Calculated properties

## amorphous In-Ga-O with In:Ga = 1:5, O atom (of those within 4 Å) whose 1s level changes most at an O vacancy holding two H (charge 0)
LAK ΔSCF on r2SCAN geometries results
remark: not checked against measurements; a learned potential made the glass; some sites include a lasting rearrangement of the glass
average O 1s binding energy shift of 8 sites with respect to the O average in the defect-free film: -0.25 eV
O 1s core-level shift (CLS) from the mean O 1s BE of the defect-free film, minimum across 8 sites: -0.71 eV
O 1s BE shift vs. the defect-free film's O mean (highest of 8 sites): 0.58 eV
O 1s ΔBE spread (1σ over 8 sites): 0.45 eV

## Si(100)-(2×1) with two H atoms per dimer, one at each end, C atom (in C5H12CuNO; bonded to H, O and 2 C) of the adsorbed product of the step Si-H* + Cu(dmap)2 → Si-Cu(dmap)* + Hdmap (dmap = 1-dimethylamino-2-propoxo), surface concentration Γ = 0.85 nm⁻²
r2SCAN ΔSCF on r2SCAN+rVV10 geometries results
remark: not checked against measurements; the product may have lower forms
C 1s binding energy shift relative to C bonded to 4 H in gas-phase CH4: -0.45 eV
initial-state term of ΔEB(C 1s) relative to C attached to 4 H in CH4 gas: 2.05 eV
final-state relaxation contribution to the C 1s chemical shift from carbon bonded to 4 hydrogen atoms in the free CH4 molecule: -2.50 eV

## MgCl2 (10-14) surface, reaction Mg* + 2 Cl* + 2 CNCH3(g) → Mg vacancy + MgCl2(CNCH3)2(g) at a top Mg atom (originally bonded to 5 Cl), 1.56 nm² surface cell
ωB97M-V//r2SCAN+rVV10 results
remark: not checked against measurements
overall reaction energy, normalized per atom removed: 1.59 eV

## single Bi adatom on β-Si3N4(10-10) with 4.5 NH2 and 4.5 NH per nm², prior to any reaction with the substrate
r2SCAN+rVV10 results
remark: this method missed its lab check
E_bind vs. free atom (> 0 if bound): 0.32 eV

## the reaction H2* → 2 H* on Ir(211) precovered with 9.1 O per nm², 1.09 nm² cell
rev-vdW-DF2 results
remark: this method missed its lab check on clean surfaces' barriers; the layer rearranges into a lower form than its reference; the layer has a lower arrangement that the search missed; the search may have missed a lower arrangement of the layer; the saddle is mainly another motion than the bond's breaking
activation energy of the reverse reaction from the separately adsorbed products: 0.85 eV

## V_O + Cl near the interface of a-HfO2 on a-SiO2, z = 5.5 Å into amorphous HfO2, with z = 0 at interface 1
HISS results
remark: one site in one model; includes a wider rearrangement of the stack; the same calculation in HSE06 missed its lab check
(+3/+1) charge transition level above the VBM of amorphous HfO2: 1.26 eV

## reaction Pt(CH3)2(cod)(g) + 10 H2O(g) → Pt(s) + 10 CO(g) + 19 H2(g), cod: 1,5-cyclooctadiene
CCSD(T) with measured sublimation enthalpies results
enthalpy of reaction at 298 K: 12.22 eV

## CH3CH2I* → CH2CH2I* + H* on Ru(0001) already carrying 2.9 × 10¹⁴ PF3/cm², surface cell area 1.02 nm²
r2SCAN+rVV10//rev-vdW-DF2 results
remark: the same calculation in rev-vdW-DF2 missed its lab check on clean surfaces' barriers; an adsorbed state may be short-lived
activation energy of the reverse reaction from the separately adsorbed products: 1.10 eV

## α-quartz O2Si, Zr–O complex (Zr_Si–O_i), charge -1, spin 1/2, about C1 symmetry, nucleus: Zr with 5 O at 1.95 to 2.06 Å, part of the defect, 2.06 Å from the atom with the most spin
HSE06 hybrid DFT results
remark: the isotropic part is numerically unsure by about 3 MHz; the isotropic part lacks core polarization
⁹¹Zr isotropic hyperfine coupling constant: 24.4 MHz

## amorphous In-Ga oxide (In:Ga = 2:1), nearest metal to an H on metal at an O vacancy holding two H (charge 0)
r2SCAN meta-GGA results
remark: such values missed their lab check, which had only other elements; a learned potential made the glass; some sites aren't minima in HSE06; some sites include a lasting rearrangement of the glass
average absolute ¹¹⁵In quadrupole coupling constant C_Q over 7 sites occupied by In: 191 MHz
magnitude of the ¹¹⁵In NQCC C_Q, lowest of 7 In-occupied sites: 111 MHz
unsigned quadrupolar coupling C_Q of the ¹¹⁵In nucleus, greatest value among 7 sites where the species is In: 422 MHz
¹¹⁵In C_Q magnitude std. dev. (1σ, 7 In sites): 107 MHz
mean absolute value of C_Q(In-115) over the 3 sites bonded to 4 O plus 1 H: 244 MHz
mean absolute value of C_Q(In-115) over the 4 sites bonded to 5 O plus 1 H: 151 MHz

## HfO4Zr (Pc, no. 7), W–H complex (W_Hf–H_i), polar orthorhombic phase, Hf and Zr in alternate (001) planes, charge +1, spin 1, about C1 symmetry, nucleus: Zr with 7 O at 2.03 to 2.27 Å, 3.37 Å from the atom with the most spin
PBEsol on HSE06 geometries results
remark: hardly checked against measurements for such a metal; the isotropic part is numerically unsure by about 3 MHz; the isotropic part lacks core polarization
⁹¹Zr isotropic hyperfine coupling constant: -9.46 MHz

## NO* to N* + O* step over Al-terminated D023 ZrAl3(110)
harmonic transition-state theory on RPBE//rev-vdW-DF2 results
log10 of the forward rate coefficient in s⁻¹ at 200 °C: 11.8
log10 of the forward rate coefficient in s⁻¹ at 300 °C: 12.1
log10 of the forward rate coefficient in s⁻¹ at 400 °C: 12.3
log10 kb (s⁻¹ per site, unit coverages) at 300 °C: -18.0

## bare monoclinic HfO2(001), surface Hf atom (bonded to 5 O, and to N of the adsorbate; 0.9 Å below the adsorbate-free surface's top heavy atom) beside intact adsorbed N2, coverage 0.95 per nm²
r2SCAN ΔSCF on r2SCAN+rVV10 geometries results
remark: its lab check passed, but had no case like this; the surface is metastable, as it has a lower form; its calibration, in a metal, may not carry over; less sure for a transition metal in a compound
Hf 4f7/2 BE (vs. E_vac of the adsorbate-free surface, one-point calibration to experiment): 22.23 eV

## the reaction MoO2Br2* + Si* → MoO2Br* + SiBr* on Si-terminated Mo3Si(110) precovered with 17.7 Si per nm², 1.35 nm² cell
harmonic transition-state theory on RPBE//rev-vdW-DF2 results
remark: the surface itself rearranges; an adsorbed state may be short-lived; the layer rearranges into a higher form than its reference, and a lower one may exist; the search may have missed a lower arrangement of the layer; a lower path, on which other bonds change too, may exist; a lower minimum lies just before the saddle
log10 of the forward rate coefficient in s⁻¹ per surface site at 200 °C, for unit coverages of the reactants: 3.0
log10 of the forward rate coefficient in s⁻¹ per surface site at 300 °C, for unit coverages of the reactants: 4.6
log10 of the forward rate coefficient in s⁻¹ per surface site at 400 °C, for unit coverages of the reactants: 5.8

## In-Ga-Zn oxide (amorphous, 1:3:6 metal atomic ratio), Zn atom (neighbours O at 1.89, 1.95, 1.97 and 2.00 Å; nearest metal Ga at 3.10 Å; 3.9 Å from the defect) at an O vacancy holding one H (charge 0; as H on metal; the missing O was bonded to 4 Zn; nearest metals Zn at 1.8 Å, Zn at 2.2 Å, Zn at 2.8 Å, Zn at 2.9 Å and In at 3.4 Å)
LAK on r2SCAN geometries results
remark: not checked against measurements; a learned potential made the glass; it may ionize in a larger cell; the isotropic part lacks core polarization; this form is never the stable one in HSE06
isotropic ⁶⁷Zn hyperfine coupling constant: 14.3 MHz
⁶⁷Zn hyperfine tensor eigenvalue closest to zero: 13.4 MHz
⁶⁷Zn HFC tensor principal value of intermediate magnitude: 13.7 MHz
⁶⁷Zn hyperfine tensor eigenvalue of greatest magnitude: 15.8 MHz

## gas-phase protolysis Pt(CH3)3Cp + HI → Pt(CH3)3I + CpH
transition-state theory with Eckart tunneling on ωB97M-V//ωB97X-D3(BJ) results
remark: this method missed its lab check on rates
common logarithm of the limiting high-pressure reaction probability per collision at 100 °C: -16.3
common logarithm of the limiting high-pressure reaction probability per collision at 200 °C: -13.8
common logarithm of the limiting high-pressure reaction probability per collision at 300 °C: -12.2
common logarithm of the limiting high-pressure reaction probability per collision at 400 °C: -11.1

## intermediate of the gas-phase ligand exchange Ta((CH3)3CN)(N(CH3)2)3 + SiH2Cl2 → Ta((CH3)3CN)(N(CH3)2)2Cl + SiH2ClN(CH3)2, on the singlet surface, new bonds made with the old ones still present
ωB97X-D3(BJ) results
distance between the Si and N atoms that become bonded in the reaction: 1.95 angstrom
Mayer bond order (MBO) of the Si–N bond created during the reaction: 0.66

## protolytic ligand substitution of MoBr4(g) with (CH3)2NNH2(g) that produces Mo(CH3N(CH3)NH)Br3(g) and releases HBr(g)
PBE0-D3(BJ)//ωB97X-D3(BJ) results
remark: the same calculation in ωB97M-V missed its lab check on activation energies; the saddle lies below the separated products
ΔH‡ (298 K, triplet path, vs. separated reactants): -18.7 kJ/mol

## SiGe (F-43m) with V on 1.56% of the Si sites (3.7×10²⁰ cm⁻³), ordered alloy, periodic array of neutral dopants, at the undoped r2SCAN lattice, no spin-orbit coupling
r2SCAN meta-GGA results
remark: not checked against measurements
depth of EF below the valence-band edge for rigid undoped-host bands with the same hole count: 0.190 eV
electronic density of states at EF from the undoped band structure, held rigid with the same number of valence band holes: 3e+21 per eV per cm³

## In-Ga-Zn oxide (amorphous, 1:2:1 metal atomic ratio), without defects
HSE06 on r2SCAN geometries results
remark: such values missed their lab check; a learned potential made the glass
mean absolute ¹⁷O quadrupolar coupling constant C_Q averaged over 8 quenched samples: 4.29 MHz
¹⁷O NMR quadrupolar coupling C_Q (mean absolute value, minimum over 8 melt-quench models): 4.10 MHz
average absolute oxygen-17 quadrupole coupling constant C_Q (largest of 8 quenched samples): 4.52 MHz
1σ dispersion of the mean absolute C_Q(¹⁷O) over 8 quenched samples: 0.16 MHz
mean size of the quadrupole coupling C_Q of ⁶⁷Zn, mean over 8 quenched samples: 23.2 MHz
minimum mean magnitude of the ⁶⁷Zn nuclear quadrupole coupling constant C_Q over 8 quenched samples: 18.4 MHz

## MoSi2 (I4/mmm), dissolved Be, rich limits set by the pure elements or spontaneous vacancies, ignoring other compounds
optB86b-vdW on r2SCAN geometries results
remark: the same calculation in r2SCAN missed its lab check; may not be converged with the cell's size; this route is in doubt
Mo-rich equilibrium activation enthalpy of diffusion via V_Si, with its most stable site as the zero of energy: 2.55 eV
Si-rich equilibrium activation enthalpy of diffusion via V_Si, with its most stable site as the zero of energy: 3.24 eV

## a-LaAlO3, reaction Al-O + HCl → Al-Cl + H-O of one molecule with one Al-O bond, at one 1.74 Å bond of the attacked AlO4 unit, selected for low transition-state energy, the leaving O bound to 2 Al and 1 La at 114° and 139° from the bond
rev-vdW-DF2 on r2SCAN+rVV10 geometries results
remark: the same calculation in r2SCAN+rVV10 missed its lab check on reaction energies; a learned potential made the glass; other bonds change too; the search is unsure in glasses with a metal; the molecule falls apart with no barrier; the attacked bond doesn't fully break
E(product) − E(empty glass) − E(free molecule): -0.62 eV

## monolayer of MoS2, then modified (S replaced by 2 O: 2.9 per nm²), recoil ejection of S from the surface, primary knock-on atom S, 2.17 Å deeper than the outermost atom, 4 S–Mo bonds to the slab, directed along the normal toward vacuum, 1.40 nm² cell, 0 K
HSE06 on r2SCAN geometries results
remark: not checked against measurements
unrelaxed binding energy of S (cost of removal as a neutral atom, all atoms fixed): 5.76 eV

## bixbyite In2O3 (Ia-3), Zr on In's site next to interstitial O, charge 0, spin 1/2, on the In site with 6 O at a mean 2.19 Å, about C1 symmetry, nucleus: In with 6 O at 2.12 to 2.27 Å, 2.59 Å from the atom with the most spin
HSE06 hybrid DFT results
remark: this charge is never the stable one; the isotropic part lacks core polarization
Fermi contact hyperfine parameter a of ¹¹⁵In: -82.3 MHz
b(¹¹⁵In) (A∥ = a + 2b): 2.62 MHz

## a parallel bilayer of GaSe-type AlSe on ZrS2 in AbC BccB stacking, sites lettered from the bottom, anions in capitals, strained to a common lattice
DFT-LDA results
remark: not checked against measurements
absolute VBM position (referenced to the vacuum above): -6.029 eV
E_CBM − E_vac (top side): -5.387 eV

## bulk AlP (F-43m) in which S substitutes for 6.25% of the P (N_S = 1.5×10²¹ cm⁻³), periodically repeated neutral dopants, lattice constants fixed at the undoped r2SCAN values, no SOC
TASK on r2SCAN geometries results
remark: not checked against measurements
Fermi level relative to the conduction band minimum of the undoped host at the same electron concentration with a jellium background: 0.567 eV

## ZrSSe over SnSe2 (S, Zr and Se planes from the bottom up) at the AbC AbC/AbC BcA midpoint stacking, anion positions in capital letters, lowest plane first, strained to remove the lattice mismatch
optB86b-vdW results
remark: not checked against measurements
potential step (top vacuum minus bottom vacuum): -61.5 mV

## rutile TiO2 with 2 Ti replaced by Y and 1 oxygen vacancy in a supercell of 8 formula units, (110) film with in-plane lattice fixed to IrO2, most favorable arrangement found, space group Cm, No. 8
r2SCAN+rVV10 results
remark: not checked against measurements; the rutile cell may be better seen as another phase, as it has trigonal-prismatic sites; the rutile cell is partly reconstructed; for one orientation of the dopants; the film keeps a shear from its dopants' order
in-plane strain ε∥ applied via the basal lattice parameter (> 0 for tension): -5.57 %
in-plane epitaxial strain applied through c (positive for tension): 0.77 %

## GaN, As–F complex (As_N–F_N), charge +1, spin 1/2, about C1 symmetry, nucleus: Ga with 4 N at 1.93 to 1.95 Å, 5.1 Å from the atom with the most spin
HSE06 hybrid DFT results
remark: this charge is never the stable one
⁶⁹Ga nuclear quadrupole coupling eQV_zz/h: -5.59 MHz
η: 0.88
net unpaired spin inside the atomic Voronoi polyhedron: 0.007 electrons
site-projected net spin of s character (PAW sphere): 0.002 electrons
integrated p spin density inside the atomic PAW sphere: 0.004 electrons
d-projected spin magnetization within the atom's PAW sphere: 0.002 electrons

## MFM capacitor at 0 V (ferroelectric: Pca21 Hf0.5Zr0.5O2 (111), both electrodes: Pt (111)), 6 cation planes thick, ordered alloy, fcc Pt strained to fit the film, abrupt single-domain model, polarization counted from cubic fluorite, with 1 O removed for each outermost cation at its top interface, polarized toward the top interface
HSE06 band edges on the r2SCAN+rVV10 line-up results
remark: this method missed its lab check; an electrode reconstructed; the film became polar in the plane at an interface
n-type Schottky barrier with polarisation pointing away from the interface: 2.60 eV
electron Schottky barrier height with polarization pointing toward the interface: 1.62 eV
hole SBH at the interface on the tail side of the polarization vector: 3.10 eV
p-type SBH (polarization into the interface): 4.08 eV

## hexagonal BN, Mg–O complex (Mg_B–O_N), at the measured lattice, charge +1, spin 1/2, about Cs symmetry, nucleus: B with 3 N at 1.43 to 1.47 Å, 1.43 Å from the atom with the most spin, mean of 2 alike
HSE06 hybrid DFT results
remark: in a test radical the isotropic part was over 25% off the all-electron value
principal ¹¹B hyperfine coupling constant of smallest magnitude: -5.64 MHz
middle ¹¹B hyperfine tensor eigenvalue (ordered by magnitude): 6.60 MHz
¹¹B hyperfine tensor eigenvalue of largest magnitude: -8.00 MHz
core contribution to A_iso(¹¹B): -0.52 MHz

## product complex of the gas-phase ligand exchange Mo(CH2CHCH2)Cp(CO)2 + SiH2Cl2 → MoHCp(CO)2 + SiHCl2CH2CHCH2, S = 0
ωB97M-V//ωB97X-D3(BJ) results
remark: not checked against measurements
enthalpy relative to the separated reactants at 298 K: -39.0 kJ/mol